First-principles data

Al3Co7 (No. 12) / r2SCAN / density of states at the Fermi level: 0.51 per eV per atom
LuFrPo2 (No. 166) / r2SCAN+rVV10 / convex hull distance ΔE_hull: 0.0 meV per atom / mass density: 8.27 g/cm^3 / ΔH_f (incl. SOC): -1.160 eV/atom
indium(II) telluride (No. 225) / r2SCAN+rVV10 / unscreened Drude plasma frequency ħω_p: 6.80 eV / lowest plasmon energy: 1.64 eV / threshold photon energy ħω_ib for interband absorption: 1.74 eV / transparency bandwidth above the plasmon resonance: 0.09 eV / solar absorptivity of the opaque material: 38 % / T_vis of a 10 nm film: 29 %
MnH2Se2 (No. 12) / r2SCAN+rVV10 / optical absorption per unit volume of a small spherical particle in water between 400 and 700 nm: 17 μm²/μm³ / optical absorption per unit volume of a small spherical particle in water between 700 and 1350 nm: 4.1 μm²/μm³
NiMg6 (No. 2) / r2SCAN / elastic modulus c45: -6.9 GPa / elastic modulus c46: 7.3 GPa / elastic modulus c56: -1.7 GPa
Ru3CoAs8 (No. 10) / r2SCAN / density of states at the Fermi level: 0.093 per eV per atom
CaLaO4B (No. 62) / r2SCAN / elastic modulus c11: 163 GPa / elastic modulus c12: 69.3 GPa / elastic modulus c13: 83.2 GPa / elastic modulus c22: 149 GPa / elastic modulus c23: 61.6 GPa / elastic modulus c33: 175 GPa
Pa2ScRb3Te6 (No. 12) / r2SCAN+rVV10 / N(E_F) with SOC: 0.61 per eV per atom
Pd3S2 (No. 15) / r2SCAN / imaginary dielectric function ε_2 (interband only) at 3 eV: 7.4 / imaginary dielectric function ε_2 (interband only) at 5 eV: 5.2
GaNi14Ta (No. 123) / r2SCAN / N(E_F) with SOC: 1.03 per eV per atom
AgLa2O (No. 63) / r2SCAN / per-atom electron population of the occupied O(2p) states: 4.7 / oxygen 2p band centre (filled states only, Fermi level at zero): -5.07 eV
ordered Sc3PTe0.5Se1.5 (No. 12) / r2SCAN / compression modulus: 84 GPa
Cr4CoAgSe8 (No. 216) / r2SCAN / ω_p: 2.00 eV / v_F,rms: 2.70 ×10⁵ m/s / resistivity–mean free path product (ρλ): 36.7 ×10⁻¹⁶ Ω m² / spin polarization of the current: -15 %
RbCdCO3F (No. 188) / r2SCAN / G-modulus: 19.1 GPa / elastic modulus (E): 50.7 GPa / transverse contraction ratio: 0.33 / mass density: 4.29 g/cm^3 / bulk modulus −V(∂P/∂V): 48.4 GPa / universal anisotropy index (5G_V/G_R + K_V/K_R − 6): 0.32
RhAuSe2 (No. 166) / r2SCAN / ΔE_f: -0.37 eV/atom
CuFeZrSc (No. 216) / r2SCAN / mean Bader charge on scandium atoms: 1.44 e / mean Bader charge on zirconium atoms: 1.20 e / mean Bader charge on iron atoms: -1.36 e / mean Bader charge on copper atoms: -1.27 e
Tl2CsBrF2 (No. 11) / r2SCAN+rVV10 / computed E_g^dir: 3.76 eV / computed E_g^SOC: 3.43 eV
Rh4Mn3Nb (No. 123) / r2SCAN / average interband dielectric loss factor ε″ over the 800–2500 nm band: 39
Ru2La6N (No. 14) / r2SCAN / Ru-site V_zz: 12.4 ×10²¹ V/m² / Ru-site field-gradient asymmetry parameter: 0.48 / absolute value of eQV_zz/h at the ruthenium nucleus: 138 MHz / highest Ru NQR frequency: 39.8 MHz / N-site V_zz: -0.67 ×10²¹ V/m² / N-site field-gradient asymmetry parameter: 0.72
Al5InSr3Ba2 (No. 187) / r2SCAN / V/N: 31.0 Å³/atom
Pd4Zr3Sb4 (No. 6) / r2SCAN / N(E_F) with SOC: 0.19 per eV per atom
SrRbH2F (No. 123) / r2SCAN / electron DOS effective mass: 0.51 m_e / CB effective density of states at room temperature: 9.3e+18 cm^-3 / spacing of the two lowest CBs: 2.13 eV / effective mass of holes: 1.4 m_e / effective hole mass for density of states calculations: 2.6 m_e / effective density of states in the valence band at room temperature: 1e+20 cm^-3
BaIr2B2 (I4/mmm) / r2SCAN / absolute value of eQV_zz/h at the boron nucleus: 1.26 MHz / highest B NQR frequency: 0.628 MHz
Rb2CaZn2O4 (C2/m) / r2SCAN / mean Bader charge on rubidium atoms: 0.83 e / mean Bader charge on calcium atoms: 1.54 e / mean Bader charge on zinc atoms: 1.16 e / mean Bader charge on oxygen atoms: -1.38 e
C9H9Br2CuN2 (No. 12) / r2SCAN+rVV10 / average Bader volume per N atom: 13.7 Å³ / average Bader volume per H atom: 5.9 Å³ / average Bader volume per Cu atom: 14.4 Å³ / average Bader volume per C atom: 9.6 Å³ / average Bader volume per Br atom: 36.0 Å³
Co5Ba5O13Cl (No. 12) / r2SCAN+U shifted to the HSE06 gap / computed energy difference ΔE (absorption onset minus band gap): 0.63 eV / lowest photon energy with direct absorption coefficient α_dir ≥ 10 μm⁻¹: 2.77 eV / α at 589 nm (direct transitions only): 2.0 per μm / ideal PCE at 0.5 μm absorber thickness (direct transitions only): 12.9 %
Fe2ThSiC (No. 63) / r2SCAN / mean Bader charge on thorium atoms: 2.00 e / mean Bader charge on iron atoms: 0.24 e / mean Bader charge on silicon atoms: -0.82 e / mean Bader charge on carbon atoms: -1.65 e
Ga2Ni5Sb (No. 139) / r2SCAN / ΔE_f: -0.23 eV/atom
U2H2IBr3 (P3m1) / r2SCAN+rVV10 / net magnetic moment μ: 0.00 μ_B/atom
Ni6FeSb (No. 123) / r2SCAN / ω_p: 1.79 eV / v_F,rms: 1.33 ×10⁵ m/s / resistivity–mean free path product (ρλ): 24.0 ×10⁻¹⁶ Ω m² / ω_p,min: 1.19 eV / maximum plasma frequency: 2.03 eV / best-axis ρλ: 18.9 ×10⁻¹⁶ Ω m²
C28H34N4O4 (P-1) / HSE06 / computed VBM–CBM gap: 3.34 eV
Au2BaSbAs (No. 11) / r2SCAN+rVV10 / elastic modulus c44: 34.7 GPa / elastic modulus c55: 33.9 GPa / elastic modulus c66: 29.1 GPa / elastic modulus c15: 3.2 GPa / elastic modulus c25: -5.2 GPa / elastic modulus c35: 5.2 GPa